Computed values

## LaPt2Be2C (I4/mmm)
PBEsol results
computed electronic band gap: 0.00 eV

## cubic Na3Sb (Fm-3m)
HSE06 results
computed electronic band gap: 1.09 eV
experiment: Na3Sb (hexagonal, Na3As type, P63/mmc): band gap = 1.1 eV (n-type)

## BaAgCoF$_{6}$ (F-43m)
r2SCAN+U results
computed electronic band gap: 3.38 eV

## AgIO3 (Pbca)
HSE06 results
computed electronic band gap: 3.21 eV
experiment: AgIO3 (Pca21): band gap = 3.4 eV (approximate value)

## Ir$_{3}$Te$_{5}$Se (P31m)
r2SCAN+rVV10 results
computed electronic band gap: 0.00 eV

## LiNbPtZn (F-43m)
HSE06 results
computed electronic band gap: 0.91 eV

## Ta4WTe2 (I4/mmm)
r2SCAN+rVV10 results
computed electronic band gap: 0.00 eV

## NaTlSe$_{2}$ (I-42d)
HSE06 results
computed electronic band gap: 1.50 eV

## RbBrClF (Cm)
HSE06 results
computed electronic band gap: 4.16 eV

## HfSeS (P3m1)
HSE06 results
computed electronic band gap: 1.52 eV

## Mg$_{2}$Pt$_{3}$O$_{8}$ (R-3m)
r²SCAN results
computed electronic band gap: 0.76 eV

## Pd$_{2}$InTe (Fm-3m)
r2SCAN+rVV10 results
computed electronic band gap: 0.00 eV